Na2AuH5 [I4mm]; DFT (PBEsol) (remark: without LO-TO splitting); highest Γ-point phonon frequency: 2015 cm-1
CsZn4P3 [P4/mmm], +1.2% strain applied along the [001] axis; DFT (PBEsol) (remark: without LO-TO splitting); highest Γ-point phonon frequency: 316 cm-1